{"compound": "LaY3", "space_group": "P6_3/mmc", "method": "r2SCAN meta-GGA", "field gradient Vzz (La) [×10²¹ V/m²]": 4.15, "field gradient's asymmetry (La)": 0.00, "quadrupole coupling size (La) [MHz]": 20.7, "highest NQR line (La) [MHz]": 4.43, "field gradient Vzz (Y) [×10²¹ V/m²]": -1.37, "field gradient's asymmetry (Y)": 0.86}
{"compound": "Y8P4Se3S", "space_group": "R-3m", "method": "r2SCAN meta-GGA", "field gradient Vzz (Se) [×10²¹ V/m²]": 0.58, "field gradient's asymmetry (Se)": 0.81, "field gradient Vzz (S) [×10²¹ V/m²]": 0.03}
{"compound": "Mg3Pt4B3", "space_group": "I-43d", "method": "r2SCAN meta-GGA", "field gradient Vzz (Mg) [×10²¹ V/m²]": 0.76, "field gradient's asymmetry (Mg)": 0.00, "quadrupole coupling size (Mg) [MHz]": 3.66, "highest NQR line (Mg) [MHz]": 1.10, "field gradient Vzz (B) [×10²¹ V/m²]": -0.85, "field gradient's asymmetry (B)": 0.00}
{"compound": "HfFe4Ir", "space_group": "F-43m", "method": "r2SCAN meta-GGA", "field gradient Vzz (Hf) [×10²¹ V/m²]": 0.00, "field gradient Vzz (Fe) [×10²¹ V/m²]": -5.95, "field gradient's asymmetry (Fe)": 0.00, "field gradient Vzz (Ir) [×10²¹ V/m²]": 0.00}
{"compound": "Nb2Ga3Al4", "space_group": "C2/m", "method": "r2SCAN meta-GGA", "field gradient Vzz (Nb) [×10²¹ V/m²]": -5.62, "field gradient's asymmetry (Nb)": 0.45, "quadrupole coupling size (Nb) [MHz]": 43.5, "highest NQR line (Nb) [MHz]": 7.12}
{"compound": "TaSeS", "space_group": "P-3m1", "method": "r²SCAN+rVV10", "field gradient Vzz (Ta) [×10²¹ V/m²]": -15.7, "field gradient's asymmetry (Ta)": 0.00, "quadrupole coupling size (Ta) [MHz]": 1207, "highest NQR line (Ta) [MHz]": 259, "field gradient Vzz (Se) [×10²¹ V/m²]": -7.35, "field gradient's asymmetry (Se)": 0.00}
{"compound": "CsCaZrF7", "space_group": "Cmcm", "method": "r2SCAN meta-GGA", "field gradient Vzz (Cs) [×10²¹ V/m²]": -8.64, "field gradient's asymmetry (Cs)": 0.75, "quadrupole coupling size (Cs) [MHz]": 0.717, "highest NQR line (Cs) [MHz]": 0.144, "field gradient Vzz (Ca) [×10²¹ V/m²]": -2.31, "field gradient's asymmetry (Ca)": 0.32}
{"compound": "PrRhC2", "space_group": "Amm2", "method": "r2SCAN meta-GGA", "field gradient Vzz (Rh) [×10²¹ V/m²]": 20.6, "field gradient's asymmetry (Rh)": 0.07, "field gradient Vzz (C) [×10²¹ V/m²]": -3.72, "field gradient's asymmetry (C)": 0.50}